Task: estimate the HSE result for Rh2AuGe [Fm-3m].
Answer: calculated Eg 0.00 eV

Q: What does r²SCAN give for rhombohedral Bi₂CdCl₁₂Cs₄ [R3̄m]?
A: The average electron effective mass is 0.58 m0.

Task: estimate the r²SCAN result for cubic Hg₃La₃Sb₄ [I4̄3d].
Answer: theoretical density 8.624 g/cc, mean nearest-neighbor separation 3.054 Å, unit-cell edge length a 10.51 Å and mean distance between the mercury site and the 8 closest atoms 3.101 Å

Q: What does G0W0+BSE give for hexagonal CO₂ [P6₂22]?
A: The electron–hole binding energy of the lowest direct excitonic state is 1.157 eV, the energy of the first bright exciton is 9.206 eV and the n_BSE(589 nm) is 1.749.
When CO2 (solid, Pa-3) is measured, the refractive index is 1.41 (at 589 nm).